{"compound": "O8P2PbZr", "space_group": "C2/m", "method": "HSE", "mean bond length between the Pb site and its 6 nearest neighbours [angstrom]": 2.674}
{"compound": "lanthanum lead oxide (La5Pb2O12)", "space_group": "C2/m", "method": "r²SCAN", "mean bond length between the Pb site and its 6 nearest neighbours [angstrom]": 2.171}
{"compound": "barium strontium lead telluride (Ba2SrPbTe4)", "space_group": "P2/m", "method": "r²SCAN", "mean bond length between the Pb site and its 6 nearest neighbours [angstrom]": 3.345}
{"compound": "Pb6SSe2Te3", "space_group": "C2/m", "method": "r²SCAN", "mean bond length between the Pb site and its 6 nearest neighbours [angstrom]": 3.162}
{"compound": "Sr2PbH8", "space_group": "C2/m", "method": "r²SCAN", "mean bond length between the Pb site and its 6 nearest neighbours [angstrom]": 1.952}
{"compound": "Hg3Pb2Se2Te3", "space_group": "C2/m", "method": "r²SCAN", "mean bond length between the Pb site and its 6 nearest neighbours [angstrom]": 3.185}
{"compound": "As2O8PbTi", "space_group": "C2/m", "method": "HSE", "mean bond length between the Pb site and its 6 nearest neighbours [angstrom]": 2.650}
{"compound": "MoPb3S6Se2", "space_group": "C2/m", "method": "r²SCAN", "mean bond length between the Pb site and its 6 nearest neighbours [angstrom]": 2.760}
{"compound": "MgZnPb2P4O16", "space_group": "C2/m", "method": "r²SCAN", "mean bond length between the Pb site and its 6 nearest neighbours [angstrom]": 2.183}